| crystal | space group | method | n-type Fermi-level pinning position below the conduction band edge [eV] | p-type doping limit relative to the valence band maximum [eV] |
|---|---|---|---|---|
| PbAsO2Cl | P212121 | the study of doping limits (r²SCAN, against HSE06's band edges) | 1.55 | 1.34 |